Calculated properties

compound & method & remark & E_form (ref. Ru(s), CH4(g), H2(g)) [eV] \\
\hline
Ru(C2H5)Cp adsorbed on Ru(10-15) & r2SCAN+rVV10//rev-vdW-DF2 & the same calculation in rev-vdW-DF2 missed its lab check & 4.96 \\